Q: What does DFT-HSE06 give for an aluminum–chlorine defect pair (Al_Zr–Cl_O) in baddeleyite (zirconium(IV) oxide) (charge -1, spin 1/2, on the O site with 3 Zr at a mean 2.09 Å, about C1 symmetry, nucleus: Zr with 7 O at 2.05 to 2.30 Å, 3.29 Å from the atom with the most spin) (remark: hardly checked against measurements for such a metal; much of the isotropic part may be the PAW potential's error; the isotropic part is numerically unsure by about 3 MHz; the orbital term is left out, and may be large; the isotropic part lacks core polarization)?
A: The smallest-magnitude principal value of the ⁹¹Zr hyperfine tensor is 6.52 MHz, the ⁹¹Zr principal hyperfine coupling constant of intermediate magnitude is 9.14 MHz and the zirconium-91 principal hyperfine coupling (largest in magnitude) is 11.1 MHz.